Calculated properties

When gaseous ScPhCl2 (name: dichloro(phenyl)scandium) is calculated with ωB97X-D3(BJ), the Sc-C distance (center to ligand) is 2.094 Å, the Sc-Cl distance (center to ligand) is 2.294 Å, the C-Sc-Cl angle is 118 degrees and the Cl-Sc-Cl angle is 124 degrees.
We ran rev-vdW-DF2 on r²SCAN+rVV10 geometries on the reaction Si-C + CH3OH → Si-OCH3 + H-C of one molecule with one Si-C bond in hydrogenated amorphous silicon carbide (SiC:H) with 42% H (modelled as Si40C44H60) (lowest found in a search over such bonds) (remark: the same calculation in r2SCAN+rVV10 missed its lab check on reaction energies; the glass is a bond-switching model) and found that its reaction energy (from the free gas and the empty glass, negative if favourable) is -1.51 eV.
We ran r2SCAN on N-substituted o-HfO₂ (Pca2₁, polar) with N on 3.12% of anion sites and compensating vacancies on 1.56% of O sites (Hf₃₂O₆₁N₂ supercell, -2% biaxial strain in the (001) film plane, monodomain, long axis in direction 1 and fluorite-referenced polarization in direction 3) (remark: not checked against measurements) and found that its elastic constant C44 is 95 GPa, its elastic constant C55 is 101 GPa and its elastic constant C66 is 144 GPa.
We ran transition-state theory with Eckart tunneling on ωB97M-V//ωB97X-D3(BJ) on the gas-phase ligand exchange Sn(CH3)3Cl + Al(CH3)3 → Sn(CH3)4 + Al(CH3)2Cl (remark: not checked against measurements) and found that its log10 of the reaction probability per collision (100 °C, high-pressure limit) is -8.3, its log10 of the reaction probability per collision (200 °C, high-pressure limit) is -7.8, its log10 of the reaction probability per collision (300 °C, high-pressure limit) is -7.5 and its log10 of the reaction probability per collision (400 °C, high-pressure limit) is -7.2.
We ran HSE06 on r²SCAN geometries on an O atom (bonded to 2 In and 1 Ga; to 3 In and 1 Ga without the defect; 3.22 Å from the defect) at an O vacancy (charge +2; the missing O was bonded to 2 In and 1 Ga; nearest metals Ga at 2.3 Å, In at 2.5 Å, In at 2.6 Å, Zn at 2.9 Å and In at 3.1 Å) in amorphous In-Ga-Zn-O (In:Ga:Zn = 3:2:1) (remark: such values missed their lab check; a learned potential made the glass) and found that its quadrupole coupling C_Q of ¹⁷O is 4.78 MHz.
We ran rev-vdW-DF2 on the reaction AlH3(N(CH3)3)* → AlH3* + N(CH3)3* on Al-terminated Al3Ta(110) precovered with 17.9 Ta per nm² (1.4 nm² cell) (remark: further bonds break past the saddle) and found that its Al-N distance in the transition state (breaking bond) is 3.04 Å, its magnitude of the transition state's imaginary frequency (rigid slab) is 56 cm-1, its net Bader charge on the adsorbate in the transition state is -0.77 e and its zero-point correction to the forward barrier is -0.10 eV.
We ran transition-state theory on rev-vdW-DF2 on r²SCAN+rVV10 geometries on one triplet O2 molecule in x = 1.5 composition of a-SiOₓ modeled by Si₄₄O₆₆ (remark: not checked against measurements; the glass is a bond-switching model; the search can miss sites where the gas takes an electron or reacts; uncertain by an order of magnitude or more; a real film may be far more permeable) and found that its log10 of the permeability in mol/(m s Pa) (dilute gas, 25 °C, median over 5 cells) is -28.2, its log10 of the permeability in mol/(m s Pa) (dilute gas, 200 °C, median over 5 cells) is -23.4, its log10 of the permeability in mol/(m s Pa) (dilute gas, 400 °C, median over 5 cells) is -20.9 and its log10 of the permeability in mol/(m s Pa) (dilute gas, 900 °C, median over 5 cells) is -18.2.
We ran binary-encounter-Bethe (BEB) theory on G0W0 levels//ωB97X-D3(BJ) on gaseous NI (name: nitrogen monoiodide) (remark: not checked against measurements) and found that its total electron-impact ionization cross section at 12 eV is 0.365 Å², its total electron-impact ionization cross section at 15 eV is 1.44 Å², its total electron-impact ionization cross section at 20 eV is 3.08 Å², its total electron-impact ionization cross section at 30 eV is 5.14 Å², its total electron-impact ionization cross section at 50 eV is 6.59 Å² and its total electron-impact ionization cross section at 70 eV is 6.74 Å².
When the Hᵢ–Ti_Hf pair in ordered Hf₀.₅Zr₀.₅O₂ (Pc, monoclinic) (polar orthorhombic phase, Hf and Zr in alternate (001) planes, charge -2, spin 1/2, about C1 symmetry, nucleus: O with 1 Ti at 2.05 Å, 2 Zr at 2.06 to 2.09 Å and 1 H at 2.32 Å, 2.05 Å from the atom with the most spin) is calculated with HSE06, the principal ¹⁷O hyperfine value (smallest in size) is 1.59 MHz, the principal ¹⁷O hyperfine value (middle in size) is 4.09 MHz, the principal ¹⁷O hyperfine value (largest in size) is 4.67 MHz and the core-polarization part of the isotropic ¹⁷O hyperfine coupling is -1.28 MHz.
When Mn interstitial in hydrogenated amorphous silicon nitride (a-SiN:H, 20 at.% H) (0 charge state, average over supercells) is calculated with r²SCAN+rVV10 on r²SCAN geometries (remark: not checked against measurements; the glass is a bond-switching model; a lower path may be missing; the guest binds to a flaw of the glass in some cells), the barrier to migrate 10 Å from its lowest site is 2.59 eV.
We ran r²SCAN with half a core hole on an O atom (neighbours Ga at 1.83 Å (which has 4 O), Ga at 1.85 Å (4 O), In at 2.09 Å (6 O); 3.5 Å from the defect) at an O vacancy (charge +2; the missing O was bonded to 1 In and 2 Ga; nearest metals In at 2.4 Å, Ga at 2.5 Å, Ga at 2.6 Å, Ga at 2.8 Å and Ga at 3.2 Å) in amorphous In-Ga mixed oxide with a molar In-to-Ga ratio of 1:2 (remark: such values missed their lab check; a learned potential made the glass; includes a lasting rearrangement of the glass) and found that its shift of the onset of the O K-edge absorption (relative to the same atom without the defect) is -0.59 eV and its shift of the centroid of the O K-edge absorption (relative to the same atom without the defect) is 0.05 eV.
When the etch step (*Ge)2(*SiCl)SiCl + Cl(g) → (*Ge)2SiCl2 + *SiCl• (Cl• breaking the Si-Si dimer bond; Ge in place of two of the site's Si neighbours) on Si(100)(2×1)-Cl, one Cl atop each dimer atom (1.18 nm² supercell) is calculated with rev-vdW-DF2//r²SCAN+rVV10 (remark: r2SCAN+rVV10 missed its lab check on barriers; its electronic state is in doubt; other bonds change too; semilocal DFT tends to lower or remove radicals' barriers; the etchant has already bound at the start; the path was followed in a higher electronic state; the saddle covers only part of the step; the saddle may be that of another motion), the reverse barrier (from an intermediate) is 0.30 eV.
We ran rev-vdW-DF2 on an ordered monolayer of the sulfonic acid C12H26O3S (R-SO3H → RSO3* + H*, R = dodecyl, H* on a surface anion) on uncoated beta-Ga₂O₃(010) (remark: not checked against measurements; the uncoated surface has a lower, rebuilt form; a small difference, which magnifies errors) and found that its reaction energy per added molecule (on going from 1.46 to 2.91 per nm², negative if favourable) is -3.4 eV and its reaction energy per added molecule (on going from 2.91 to 4.37 per nm², negative if favourable) is -3.2 eV.
We ran r²SCAN on HSE06 geometries on F on O's site next to Hf on Y's site in cubic Y2O3 (Ia-3) (charge -1, spin 1/2, on the Y site with 6 O at a mean 2.28 Å, about C1 symmetry, nucleus: O with 4 Y at 2.23 to 2.28 Å, 4.06 Å from the atom with the most spin) and found that its quadrupole coupling eQVzz/h of ¹⁷O is -0.88 MHz and its net spin on the atom (in its Voronoi cell) is 0.060 electrons.
When the reaction N-AlMe(OiPr)* + N2H4 → N-Al(OiPr)(NHNH2)* + CH4 (co-reactant's ligand exchange; following N-H* + AlMe2(OiPr) → N-AlMe(OiPr)* + CH4; the grafted Al is bonded to one N and one NH2 of the surface) on AlN(101̄0) with NH₂ on every surface Al and H on every surface N, one per atom (0.93 nm² supercell) is calculated with r²SCAN+rVV10, the length of the new Al-N bond in the product is 1.82 Å and the length of the new H-N bond in the product is 1.03 Å.
We ran HSE06 ΔSCF on r²SCAN+rVV10 geometries on a C atom (in C2H5Zn; bonded to 3 H and C) of reacted ZnEt2 (split into C2H5Zn (on O) and C2H5 (on Zn)) on hydroxylated (0001) slab of wurtzite ZnO (bridging OH: 5.6 nm⁻²) (adsorbate coverage of 0.92 per nm²) (remark: its lab check passed, but had no case like this; the slab has an unscreened polarization field; the slab's own field lowers the top's lines by roughly 0.2 eV against the substrate's; other products may be lower) and found that its core-level C 1s binding energy (from the vacuum level of the adsorbate-free surface, calibrated to one measured line) is 288.05 eV.
When a slab model of the orthorhombic Pca21 Hf₀.₅Zr₀.₅O₂ (001) surface (free-standing, 6 cation layers) (P along c, Hf and Zr in alternate planes, 1×2 periodicity, 2 OH⁻ on the positive polar surface and 2 H⁺ on the negative polar surface, doping 2 Sm_Hf and 1 V_O per 53 Å², dopant sites in the central layers) is calculated with LDA on r²SCAN+rVV10 geometries (remark: not checked against measurements; the doped film is only metastable; includes a rearrangement of a face), the solution energy (taking up bixbyite Sm2O3 and giving off monoclinic HfO2) is -0.153 eV per Sm.
We ran optB88-vdW//rev-vdW-DF2 on AlH₃(N(CH₃)₃)* on mixed Al/Ru-terminated RuAl(110) (remark: the same calculation in rev-vdW-DF2 missed its lab check on binding energies) and found that its harmonic free energy of adsorption at 10 Pa (200 °C) is -2.29 eV, its harmonic free energy of adsorption at 10 Pa (300 °C) is -2.03 eV and its harmonic free energy of adsorption at 10 Pa (400 °C) is -1.77 eV.
We ran HSE06 on the Sc_Hf–La_Hf pair in m-hafnium(IV) oxide (charge -1, spin 1/2, about C1 symmetry, nucleus: O with 1 O at 2.11 Å, 3 Hf at 2.16 to 2.18 Å and 1 Sc at 2.63 Å, 2.11 Å from the atom with the most spin) (remark: this charge is never the stable one) and found that its net p spin on the atom (in its PAW sphere) is 0.394 electrons.
When a cubic-derived (Fm-3m) ZrO₂ (111) film with 5 layers of metal ions and vacuum on both sides (2 O replaced by NH on each surface per 45 Å² cell) is calculated with r²SCAN+rVV10 (remark: not checked against measurements; the film left that phase as it relaxed, and what it became depends on the search; sensitive to the arrangement of H), the magnitude of the difference between its faces' vacuum levels is 0.00 eV.
We ran TASK on interstitial C near the interface of Al2O3 on 4H-SiC(0001) (3.6 Å into the 4H-SiC from interface 2, the C face, (000-1), of 4H-SiC against Al2O3, bonded to 1 C + 3 Si at charge +2, bonded to 1 C + 3 Si at charge -2) (remark: one site in one model; not converged with the cell's size; the same calculation in HSE06 missed its lab check) and found that its transition level above valence band of 4H-SiC (+2/0) is 0.79 eV and its transition level above valence band of 4H-SiC (0/-1) is 1.70 eV.
When AlH(CH₃)₂(ads) → AlH(CH₃)(ads) + CH₃(ads) on Al₃Ti(110) (Al termination, Cl precoverage 10.0 nm⁻²) (supercell area of 1.4 nm²) is calculated with harmonic transition-state theory on RPBE//rev-vdW-DF2 (remark: the surface itself rearranges; an adsorbed state may be short-lived; the layer has a lower arrangement that the search missed; may include a further rebuilding of the surface; only an estimate, as no saddle converged), the log10 of the forward rate constant in s⁻¹ (200 °C) is -3.9, the log10 of the forward rate constant in s⁻¹ (300 °C) is -1.3 and the log10 of the forward rate constant in s⁻¹ (400 °C) is 0.5.
When a surface Ti atom (bonded to 5 O, and to N of the adsorbate; 1.6 Å below the adsorbate-free surface's top heavy atom) beside intact adsorbed 1,2,4-triazole on hydroxylated anatase TiO₂(001) surface (4.7 terminal OH/nm²) (adsorbate coverage of 0.78 per nm²) is calculated with HSE06 ΔSCF on r²SCAN+rVV10 geometries (remark: the real surface's full reconstruction is left out; its calibration, in a metal, may not carry over; less sure for a transition metal in a compound), the core-level Ti 2p3/2 binding energy (from the vacuum level of the adsorbate-free surface, calibrated to one measured line) is 463.84 eV.
We ran PBEsol on Ni at the coincidence interface of Cu(111) with C-terminated 3C-SiC(-1-1-1) (one solute atom per 0.72 nm², matched at 13:9 surface cells, rotated by 13.9°, SiC strained by -1.4% and -1.4%) (remark: the same calculation in r2SCAN missed its lab check; an idealized interface, with no sites tried inside the SiC; includes a transfer of charge that parted faces wouldn't have) and found that its Rice-Wang change in the work of separation per solute atom (negative if embrittling) (solute on the SiC fracture surface) is -0.01 eV.
When vacancy-mediated Cd diffusion in WSi₂ (tungsten silicide) (I4/mmm, tetragonal) (replacing silicon, with a silicon-site vacancy as its partner) is calculated with r2SCAN, the Bader charge of Cd (at the transition state) is -0.01 e, the magnetic moment of Cd (at the transition state) is 0 μB, the relaxation volume (at the transition state) is 8.1 Å³, the shortest Cd-Si distance (at the transition state) is 2.60 Å and the shortest Cd-W distance (at the transition state) is 2.69 Å.
We ran harmonic transition-state theory on rev-vdW-DF2 on the reaction of 1,3-cyclohexadiene (chd*) to cyclo[CH₂CHCHCHCHCH]* + H* on Cl-covered Ru(0001) with 5.9 Cl per nm² (1.02 nm² cell, chd: 1,3-cyclohexadiene) (remark: this method missed its lab check on clean surfaces' barriers; any barrier to entering the layer is left out) and found that its log10 of the reaction probability per collision from the gas (300 °C, if the layer doesn't block it) is 0.0.
When a Si atom (bonded to 3 H and N, and to 2 Cu of the surface) of intact adsorbed SiH3(NMe2) on bare Cu(111) surface (adsorbate coverage of 1.14 per nm²) is calculated with RPBE ΔSCF on r²SCAN+rVV10 geometries (remark: its lab check passed, but had no case like this), the core-level Si 2p3/2 binding energy (from the Fermi level, calibrated to one measured line) is 100.59 eV.
We ran r2SCAN on an O atom (bonded to 1 In and 2 Ga; to 2 In and 2 Ga without the defect; 3.24 Å from the defect) at interstitial H (charge +1; as a hydroxyl; nearest metals Ga at 2.3 Å, In at 2.8 Å, Ga at 3.0 Å, Zn at 3.1 Å and Ga at 3.2 Å) in amorphous In-Ga-Zn-O (In:Ga:Zn = 1:4:1) (remark: not checked against measurements; a learned potential made the glass; includes a lasting rearrangement of the glass; without the cell's charged background, about 0.2 eV higher per unit of positive charge; with the core hole its sign may differ) and found that its initial-state O 1s binding-energy shift (relative to its element's mean in the defect-free film) is 0.53 eV and its initial-state O 1s binding-energy shift (relative to the same atom without the defect) is -0.10 eV.
We ran RPBE//rev-vdW-DF2 on SiF₄* dissociation into SiF₃* and F* on Si-terminated NbSi₂(101̄2) with 5.2 preadsorbed Cl atoms per nm² (supercell area of 1.53 nm²) (remark: not checked against measurements) and found that its reaction energy (each species adsorbed separately) is -0.20 eV.
We ran r2SCAN on Mn_In in zinc-blende indium monophosphide (F4̄3m, cubic) (total spin moment of 4 μB in the 0 charge state and 5 μB in the -1 charge state) (remark: depends on the cell's size; such barriers missed their lab check, and real ones can be far lower) and found that its Marcus capture barrier (electron capture at charge 0) is 2.09 eV and its Marcus capture barrier (hole capture at charge -1) is 0.05 eV.
When Pt(111) surface under thermal ALD of Pt with Pt(CH₃)₂(CO)₂, CH₃CH₂I and H₂ supplied in turn (doses: 10 Pa for 2 s then 100 Pa for 10 s then 100 Pa for 10 s, with 5 s purges) is calculated with a mean-field microkinetic model on rev-vdW-DF2 (worse than guessing on published processes) (remark: this model missed its lab check; the model has no sink for the precursor's carbon, so any that stays limits growth; by-products leave only because the model's crowding weakens their binding; self-limited growth), the net Pt growth per cycle (100 °C) is 2.7 atoms/nm².
We ran ωB97X-D3(BJ) on gaseous Hf(NMe2)3(SMe)⁻ (doublet, anion of: tris(dimethylamido)(methanethiolato)hafnium) (remark: the ion is at best metastable) and found that its zero-point energy is 7.642 eV.